crystal, space group, method, result, experimental value
AlCl3, P2_1/c, r2SCAN+D4, density 2.02 g/cm³; energy above competing phases 62 meV/atom, "AlCl3 (monoclinic, C2/m): density 2.48 g/cm³ (calculated from crystal structure)"
H2Na2O3Pb, P4/nmm, r2SCAN+rVV10, density 4.92 g/cm³; energy above competing phases 43 meV/atom; cohesive energy 3.70 eV/atom, -
AsAuLi2, Cmcm, r²SCAN, density 6.74 g/cm³; energy above competing phases -50 meV/atom; cohesive energy 3.00 eV/atom; states at Fermi level 0.02 per eV per atom, -
CoMnO4Zn, Imma, r2SCAN+U, density 5.74 g/cm³, -
LaP3Si, P2_1, r²SCAN, density 3.90 g/cm³; energy above competing phases -21 meV/atom; cohesive energy 4.62 eV/atom, -
Cu2Ge3LaNi3, Cmcm, r²SCAN, density 7.94 g/cm³; energy above competing phases 19 meV/atom; cohesive energy 4.58 eV/atom; states at Fermi level 0.44 per eV per atom, -
CsCuH4, P4/mmm, r²SCAN, density 2.94 g/cm³; energy above competing phases 160 meV/atom; cohesive energy 2.27 eV/atom, -
KPbAs, P63/mmc, r²SCAN, density 6.23 g/cm³; energy above competing phases 171 meV/atom; cohesive energy 2.48 eV/atom, -
Ba3BiN, Pm-3m, r2SCAN+rVV10, density 6.30 g/cm³; energy above competing phases 62 meV/atom; cohesive energy 3.83 eV/atom, -
CoO2, P-31m, r2SCAN+rVV10, density 6.07 g/cm³; energy above competing phases 44 meV/atom; cohesive energy 4.69 eV/atom; states at Fermi level 0.08 per eV per atom, -
As2Gd2Ni, P6_3/mmc, r²SCAN, density 8.20 g/cm³; energy above competing phases 29 meV/atom; cohesive energy 5.06 eV/atom; states at Fermi level 0.24 per eV per atom, -
BaO4SrTi, C2/m, r²SCAN, density 4.83 g/cm³; energy above competing phases 43 meV/atom; cohesive energy 6.11 eV/atom, -
CrCs2F5, P4/mmm, r2SCAN+U, density 3.97 g/cm³; energy above competing phases -14 meV/atom, -
Co15Lu2Mg2, P-3m1, r²SCAN, density 8.48 g/cm³; energy above competing phases 93 meV/atom; cohesive energy 4.36 eV/atom; states at Fermi level 0.81 per eV per atom, -
UIr3, Pm-3m, r²SCAN, density 20.68 g/cm³; energy above competing phases -110 meV/atom; cohesive energy 7.38 eV/atom; states at Fermi level 0.97 per eV per atom, -
Ca4BiBr5, C2/m, r²SCAN, density 3.74 g/cm³; energy above competing phases 21 meV/atom; cohesive energy 3.72 eV/atom, -